[optB88-vdW//rev-vdW-DF2] the reaction Ru(cyclo[C(CH(CH3)2)CHCHC(CH2)CHCH])(tmm)* → Ru(tmm)* + cyclo[C(CH(CH3)2)CHCHC(CH2)CHCH]* on Ru(0001), tmm: trimethylenemethane (remark: the same calculation in rev-vdW-DF2 missed its lab check; close to its periodic image, so may depend on the cell's size; the barrier may be too low, as DFT didn't follow the whole path): activation barrier from the adsorbed reactant = 0.42 eV
[rev-vdW-DF2] surface reaction CH3C(N)NC(CH2)CH2_ads → CH2C(CH2)N_ads + CH3CN_ads over Cu(111) (remark: this method missed its lab check): activation barrier from the adsorbed reactant = 1.28 eV
[optB88-vdW//rev-vdW-DF2] surface reaction SiOC(CF3)(CHC(CF3)(O))(ads) → hfac(ads) + Si(ads) on Rh(111), hfac: hexafluoroacetylacetonate (remark: the same calculation in rev-vdW-DF2 missed its lab check): activation barrier from the adsorbed reactant = 0.66 eV
[rev-vdW-DF2] the reaction CH4* → CH3* + H* on Ni-terminated δ-Ni2Si(100) (axes b < a < c) (remark: this method missed its lab check): activation barrier from the adsorbed reactant = 0.83 eV, energy of the transition state relative to the gas-phase reactant = 0.58 eV
[optB88-vdW//rev-vdW-DF2] reaction SiFN(CH3)2* → N(CH3)2* + SiF* on Si-terminated IrSi(011) (axes b < a < c) (remark: the same calculation in rev-vdW-DF2 missed its lab check): activation barrier from the adsorbed reactant = 0.84 eV
[r2SCAN+rVV10//rev-vdW-DF2] surface reaction NH3(ad) → NH2(ad) + H(ad) on ethylbenzene-modified Mo(110) (1.1 molecules nm⁻²), 1.75 nm² cell, PhEt: ethylbenzene (remark: the same calculation in rev-vdW-DF2 missed its lab check on clean surfaces' barriers): activation barrier from the adsorbed reactant = 0.77 eV, reverse activation barrier from the separately adsorbed products = 1.74 eV
[RPBE//rev-vdW-DF2] reaction MoF* → Mo* + F* on Si-terminated tetragonal MoSi2(112) precovered with 12.1 F per nm², 1.24 nm² cell (remark: the surface itself rearranges; the barrier may be too high, as the path starts above the reactants' lowest state; the layer rearranges into a higher form than its reference, and a lower one may exist; may include a further rebuilding of the surface): activation barrier from the adsorbed reactant = 3.26 eV
[r2SCAN+rVV10//rev-vdW-DF2] the reaction AlH(N(CH3)2)2* → AlH(N(CH3)2)* + N(CH3)2* on Al-terminated γ-TiAl(110) (remark: the same calculation in rev-vdW-DF2 missed its lab check; the slab's lower magnetic state isn't used): activation barrier from the adsorbed reactant = 1.15 eV, energy of the transition state relative to the gas-phase reactant = -2.01 eV
[RPBE//rev-vdW-DF2] H atom transfer from adsorbed CH2N to the Al-terminated RuAl(100) surface, leaving HCN*: activation barrier from the adsorbed reactant = 2.04 eV
[optB88-vdW//rev-vdW-DF2] reaction Mo((CH3)3CN)2(N(CH3)2)2* → Mo((CH3)3CN)2(N(CH3)2)* + N(CH3)2* on Mo/N-terminated β-Mo2N(001) (remark: the same calculation in rev-vdW-DF2 missed its lab check; the program warned about an electronic state): activation barrier from the adsorbed reactant = 0.78 eV, energy of the transition state relative to the gas-phase reactant = -4.80 eV
[optB88-vdW//rev-vdW-DF2] Cl atom transfer from adsorbed MoCl5 to the Si-terminated Mo5Si3(110) surface, leaving MoCl4* (remark: the same calculation in rev-vdW-DF2 missed its lab check; it probably has a faster way to split): activation barrier from the adsorbed reactant = 0.12 eV, energy of the transition state relative to the gas-phase reactant = -3.65 eV
[RPBE//rev-vdW-DF2] the reaction CH2CH* → CH2C* + H* on Si-terminated ZrSi2(021) (axes c < a < b): activation barrier from the adsorbed reactant = 1.03 eV